{"compound": "MoS₂ (2H polytype, P63/mmc) containing 7.7×10²⁰ Re atoms per cm³ on 4.17% of its Mo lattice sites", "system": "layered bulk crystal, periodic neutral dopants, pristine r2SCAN+rVV10 cell, no SOC", "method": "HSE06 on r²SCAN+rVV10 geometries", "remark": "not checked against measurements", "E_C,K − E_CBM (undoped host) [eV]": 0.001, "Δ(E_K − E_CBM) of the conduction valley at K on doping [eV]": -0.064}
{"compound": "2H-MoS2 (P63/mmc) with Te on 2.08% of the S sites (7.7×10²⁰ cm⁻³)", "system": "bulk layered crystal, periodic array of neutral dopants, at the undoped r2SCAN+rVV10 lattice, no spin-orbit coupling", "method": "r²SCAN on r²SCAN+rVV10 geometries", "remark": "not checked against measurements", "E_C,K − E_CBM (undoped host) [eV]": 0.064, "Δ(E_K − E_CBM) of the conduction valley at K on doping [eV]": 0.051}